Simulation summary

orthorhombic AuLiS2 (Pnnm, orthorhombic) by optB86b-vdW (remark: doubtful: it includes the strain energy of another functional's geometry) → ΔEf -0.59 eV per atom
tetragonal sodium bismuth titanate (P4mm, tetragonal) by DFT (PBEsol) (remark: doubtful: it relaxed to a cell whose proportions differ from the given one's by over 8%) → ΔEf -2.51 eV per atom